crystal  space group  case  method  remark  emission width at 0 K (hole capture at charge +1) [eV]
monoclinic HfO2  P21/c  N on O's site next to a vacancy of O, on the O site with 3 Hf neighbours at a mean 2.08 Å and the O site with 3 Hf neighbours at a mean 2.08 Å, net spin 1 μB at charge +2 and 0 μB at charge +1, in a metastable form at charge +1  DD-r2SCAN  one charge is never the lowest (negative U); the host also self-traps holes; such values missed their lab check  0.53